DFT results

compound	space group	system	functional	remark	result
α-AlF3(01-12) plus one AlF3 unit	-	reaction Al(HCOO)3* → Al(HCOO)3(g) at the added Al atom (originally bonded to 5 F), 1.92 nm² cell	rev-vdW-DF2//r2SCAN+rVV10	not checked against measurements; a state may be metastable	desorption energy (E_des) of the etch product 3.48 eV
gas-phase reaction Zr(NMe2)4(OH2) → Zr(NMe2)4 + H2O	-	-	PBE0-D3(BJ)	-	R(Zr-O_LG) in the reactant, LG = leaving group 2.587 Å; total Wiberg-Mayer bond order to the dissociating ligand 0.16; relaxed stretching force constant of the bond being broken 22 N/m; q_Bader(LG), reactant (LG = leaving group) -0.03 e; vertical electronic dissociation energy (unrelaxed fragments) 56 kJ/mol
TiN	Fm-3m	Mo dopant at an Ti lattice site, cation-plane coherent TB on (111),	RPBE on r2SCAN geometries	not checked against measurements; the reference site may not be converged	ΔE_seg (site adjacent to the fault plane, nearest position, negative = segregation favored) -0.433 eV
the reaction 3 Rh(acac)3(g) + 8 SiH2I2(g) → Rh3Si4(s) + 4 SiI4(g) + 9 CH3CCH(g) + 9 CH2CO(g) + 7/2 H2(g) + 9 H2O(g)	-	acac: acetylacetonate	RPBE//rev-vdW-DF2	this method missed its lab check, putting depositions too far uphill	reaction energy without zero-point or thermal corrections 17.00 eV; thermodynamic driving force as ΔG of reaction at 200 °C, each gas at 1 bar -2.67 eV; thermodynamic driving force as ΔG of reaction at 300 °C, each gas at 1 bar -6.43 eV; thermodynamic driving force as ΔG of reaction at 400 °C, each gas at 1 bar -10.15 eV
Cu	Fm-3m	step running along the [1-12] direction on the (110) facet, unreconstructed, one layer high, from the vicinal (7 5 -1) surface with terraces 6.2 Å wide, for the Cu atom with 7 neighbours within 3.03 Å	PBEsol	-	displacement u⊥ from the bulk lattice site (normal to the vicinal plane, positive outwards) -0.08 Å; mean bond-length relaxation (d − d_bulk)/d_bulk -2.0 %; occupied d-band center relative to the Fermi level -2.40 eV
am-In2O3	-	O atom (bonded to 4 In; 2.61 Å from the defect) at interstitial H (charge -1; as H on metal; nearest metals In at 1.8 Å, In at 2.0 Å, In at 2.2 Å, In at 3.0 Å and In at 3.4 Å)	LAK on r2SCAN geometries	such values missed their lab check; a learned potential made the glass; usually not the lowest form at this charge; includes a lasting rearrangement of the glass	C_Q(¹⁷O) 2.77 MHz
CuNi2Ti	Pmmn	averaged over orientations, single crystal with fully diffuse surfaces, with the a axis shorter than b	RPBE + a Boltzmann size-effect model	not checked against measurements; its bulk resistivity comes from a calculation that missed its lab check	thin-film resistivity at 295 K and 5 nm thickness 32.5 μΩ-cm; thin-film resistivity at 295 K and 10 nm thickness 25.4 μΩ-cm; thin-film resistivity at 295 K and 20 nm thickness 21.7 μΩ-cm; thin-film resistivity at 295 K and 50 nm thickness 19.5 μΩ-cm
the aqueous cleavage of the Si-O bond of Si(OH)3-OSiH3 (a cluster model of SiO2) by water (helped by NH4⁺)	-	3 further explicit waters, etchant at 1 mol/L, an alternative to the lowest path found, associative path	r2SCAN-D4/SMD//B3LYP-D4	this method missed its lab check	ΔG‡ at 25 °C (maximum rise in G from the reactants or any prior minimum) 74.9 kJ/mol
amorphous In-Ga oxide (In:Ga = 1:1)	-	In atom (with a share of the trapped electrons; neighbours O at 2.08, 2.14, 2.17 and 2.50 Å; nearest metal Ga at 2.55 Å; 2.19 Å from the defect) at an O vacancy (charge 0; the missing O was bonded to 1 In and 2 Ga; nearest metals Ga at 1.6 Å, In at 2.2 Å, Ga at 3.1 Å, Ga at 3.7 Å and In at 3.8 Å)	r2SCAN ΔSCF	not checked against measurements; a learned potential made the glass	In 3d chemical shift in binding energy, referenced to the average of all In sites in the defect-free film -0.49 eV
C	Fd-3m	under a constant hydrostatic pressure of 8 GPa, in tension along [111], other stresses relaxed, stress and strain counted from the hydrostatic state	HSE06 on r2SCAN geometries	on a coarse k-mesh that may miss the band edges	bandgap at the r2SCAN peak stress 1.45 eV
elementary step CH2CH* → C2H2* + H* at the Hf/N-terminated (100) surface of HfN	-	-	optB88-vdW//rev-vdW-DF2	the same calculation in rev-vdW-DF2 missed its lab check; the program warned about an electronic state	activation barrier relative to the adsorbed reactant 0.97 eV
gaseous GaBr3(SMe2)⁺	-	doublet, cation of: tribromo(dimethyl sulfide)gallium	ωB97X-D3(BJ)	-	Hirshfeld partial charge on gallium 0.36 e; least positive Hirshfeld partial charge among the bromine atoms -0.08 e; maximum Br partial atomic charge (Hirshfeld) 0.08 e; Hirshfeld charge on the dimethyl sulfide ligand 0.54 e; Hirshfeld atomic spin population of gallium 0.01; lowest Hirshfeld atomic spin density among the Br atoms 0.00
beta-Ga2O3	C2/m	interstitial N, charge +1, spin 1, about Cs symmetry, nucleus: Ga with 5 O at 1.91 to 2.09 Å and 1 N at 2.04 Å, 2.04 Å from the atom with the most spin, mean of 2 alike	r2SCAN on HSE06 geometries	the isotropic part lacks core polarization; in a test radical the isotropic part was over 25% off the all-electron value	isotropic hyperfine parameter a(⁶⁹Ga) 77.2 MHz; b(⁶⁹Ga) (axial hf term, A∥ = a + 2b) 9.63 MHz
adsorbate-free Mo (110) facet	-	Cl atom (bonded to 3 Mo of the surface; one of 3 alike) of reacted SiHCl3 (split into SiH (on Mo) and 3 × Cl (on Mo)), coverage 0.89 per nm²	PBEsol ΔSCF on r2SCAN+rVV10 geometries	not checked against measurements; other products may be lower	Cl 2p3/2 binding energy plus the adsorbate-free surface's work function minus the 2p3/2 binding energy of Cl bonded to Si in gaseous SiHCl3 -2.36 eV
unsupported (110) nanosheet comprising 8 cationic layers of orthorhombic Pca21-ZrO2	-	polar axis c, with 2 × (O replaced by 2 F) on each face per 37 Å² cell	r2SCAN+rVV10	not checked against measurements	average bond distance in metal layer 1 counting inward from the surface (mean of top and bottom) 2.057 Å; average bond distance in metal layer 2 counting inward from the surface (mean of top and bottom) 2.127 Å; average bond distance in metal layer 3 counting inward from the surface (mean of top and bottom) 2.140 Å; average bond distance in metal layer 4 counting inward from the surface (mean of top and bottom) 2.141 Å
Ru(0001) with adsorbed SiCl2(CH3)2	-	-	r2SCAN+rVV10//rev-vdW-DF2	the same calculation in rev-vdW-DF2 missed its lab check	adsorption energy ΔE_ads (exothermic negative) -0.93 eV; formation energy with CH4(g), SiH4(g), HCl(g) and H2(g) as reference species -2.42 eV
quartz (SiO2)	P3221	Os_Si defect, net spin 2 μB at charge +2 and 1 μB at charge +1	HISS	the spin is unsure; such values missed their lab check	emission linewidth at 0 K for electron capture by the +2 charge state 0.59 eV
atomistic model 3 of SiO2 on the basal planes of 4H-SiC	-	C atom (bonded to 4 Si at 1.82 to 1.87 Å; 2.6 Å from the defect's centre; 1.5 Å into the 4H-SiC from the interface at the Si face (0001) of 4H-SiC) at a C dangling bond (backed by three Si, a C adatom on the hollow site) (charge 0; spin moment 1 μB; 0.4 Å into the amorphous SiO2 from the interface at the Si face (0001) of 4H-SiC) in a stack	PBEsol ΔSCF on HSE06 geometries	atoms' shifts narrowly missed their lab check; one small model of the interface	initial-state C 1s binding energy shift relative to the same atom in the defect-free structure 0.13 eV; C 1s ΔBE, final-state part (with defect minus without, same atom) -0.08 eV
low-density amorphous InGaZnO4 (5.24 g/cm³)	-	In atom (bonded to 6 O at 2.06 to 2.49 Å), defect-free, quenched sample 4	r²SCAN	such values missed their lab check, which had only other elements; a learned potential made the glass	¹¹⁵In nuclear quadrupole coupling constant (C_Q) 219 MHz; quadrupolar asymmetry parameter ηQ 0.71
gas-phase reaction Cu(thd)2 + HF → CuF(thd) + Hthd	-	thd: 2,2,6,6-tetramethyl-3,5-heptanedionato	ωB97M-V//PBE0-D3(BJ)	not checked against measurements	enthalpy of reaction at 298 K 74.6 kJ/mol; Gibbs free energy of reaction at 298 K and 1 bar 53 kJ/mol; Gibbs free energy of reaction at 500 K and 1 bar 37 kJ/mol; Gibbs free energy of reaction at 700 K and 1 bar 22 kJ/mol
bare (0001) face of cobalt	-	reaction HfCl4 → HfCl3* + Cl* at a full inhibitor layer of acetic acid (bound by AcOH → C2H3O2* + ½ H2; 6.8 per nm²), 1.47 nm² cell, gas at 10 Pa	transition-state theory on r2SCAN+rVV10	not checked against measurements; from a constrained structure, not a true saddle; the inhibitors move aside, over an unknown barrier; the top may be a constrained point on the way into the layer; with estimated vibrations	log10 A (s⁻¹), reaction from the adsorbed state, 250 °C 12.1; log10 of the rate constant from the adsorbed state in s⁻¹ at 250 °C 7.3
Si(100)-(2×1), with one NH2 and one H on each dimer, and every NH2 on the same side of the row	-	band of the symmetric N-H stretch of NH2 bonded to Si (the lower in wavenumber of 2 such; one mode per cell) at the reacting site after the step N-H* + MoO2Cl2 → N-MoO2Cl* + HCl, 1.2 nm² cell	rev-vdW-DF2	the product may have lower forms	average bond length for the stretching mode 1.026 Å
interstitial H in amorphous In-Ga oxide (In:Ga = 1:2)	-	charge -1, with H bonded to Ga at 1.81 Å, In at 1.87 Å, and 2.43 Å from the nearest O	r²SCAN	a learned potential made the glass; this method's wavenumbers just missed their lab check	highest harmonic vibrational frequency of H 1585 1/cm; H Bader charge -0.48 e
dissociation of SiCl3CH3* into SiCl2CH3* and Cl* on the Si-terminated HfSi(210) surface (lattice parameters b < c < a)	-	-	RPBE//rev-vdW-DF2	the reactant is unbound in this method, so this means little	activation barrier relative to the adsorbed reactant 0.45 eV
Ni(CH2CHCH2)2* → Ni(CH2CHCH2)* + CH2CHCH2* on Si-terminated NiSi2(111)	-	-	rev-vdW-DF2	this method puts whole depositions too far uphill	ΔEr (each adsorbed species calculated separately) -0.58 eV
P42/nmc ZrO2 containing 6.25 cation% Y, 6.25 cation% Sc and compensating vacancies on 3.12% of O sites	-	stress-free, one quasi-random Zr28Y2Sc2O62 cell	r²SCAN	not checked against measurements	minimum pseudocubic lattice parameter 5.115 Å; second-longest pseudocubic lattice parameter 5.123 Å; longest pseudocubic lattice constant 5.160 Å
CaSi2	R-3m	Ca_Si defect, site of multiplicity 6 and symmetry 3m, lowest such form found	RPBE + dilute-defect thermodynamics	not checked against measurements	effective formation energy at 300 °C in the stoichiometric crystal 3.69 eV; effective formation energy at 300 °C with 0.2 at.% excess Ca 1.25 eV; effective formation energy at 300 °C with 0.2 at.% excess Si 4.91 eV
Zr2Al2O7 in non-crystalline form	-	reaction Al-O + H2O → Al-OH + H-O of one molecule with one Al-O bond, at one 2.08 Å bond picked as typical, with the attacked Al bonded to 5 O, and the leaving O to 2 Al and 2 Zr at angles of 91°, 94° and 109° to the bond	r2SCAN+rVV10	barely checked against measurements; a learned potential made the glass; other bonds change too; probably about 0.2 eV too low, to judge by coupled cluster on molecules; the search is unsure in glasses with a metal	transition-state energy relative to the gas-phase molecule and pristine glass 1.55 eV; barrier to reaction from the molecule's energetically most favourable state beside the bond 0.70 eV
h-BN-like GaN with 8.33% Y substitution on the cation sublattice, layers constrained to be planar	-	clamped to the wurtzite phase's (0001) plane at -2% biaxial strain, one quasi-random Ga44Y4N48 cell	r2SCAN+rVV10	-	effective coordination number of gallium 3.2; average length of bonds to Ga 1.847 Å; effective coordination number of yttrium 4.3; average length of bonds to Y 2.203 Å; effective coordination number of nitrogen 3.0; average length of bonds to N 1.851 Å
oxygen vacancy in amorphous In–Ga–Zn–O (In:Ga:Zn = 1:3:2)	-	168-atom sample no. 6	r2SCAN + transition-state theory	a learned potential made the glass; not checked against measurements	lg(D / cm² s⁻¹) at 100 °C, Fermi level at EC, with trapping at charge 0 -26.2; lg(D / cm² s⁻¹) at 200 °C, Fermi level at EC, with trapping at charge 0 -21.3; lg(D / cm² s⁻¹) at 300 °C, Fermi level at EC, with trapping at charge 0 -18.1; lg(D / cm² s⁻¹) at 400 °C, Fermi level at EC, with trapping at charge 0 -15.8
wurtzite AlN with 8.33% Zn and 8.33% Si on the cation sublattice	-	(0001) film at +2% biaxial strain, one quasi-random Al40Zn4Si4N48 cell, lowest unconstrained path found for polarization reversal in 48 formula units	HSE06 on r2SCAN+rVV10 geometries	-	calculated E_gap (at the transition state) 4.2 eV
O2 on GaN(0001), top Ga atoms three-quarters OH-terminated and one-quarter H2O-terminated	-	coverage 0.95 per nm², intact	rev-vdW-DF2//r2SCAN+rVV10	not checked against measurements; the slab has an unscreened polarization field; the surface is metastable, as it has a lower form	adsorbate binding energy Eb (more negative = stronger binding) -0.09 eV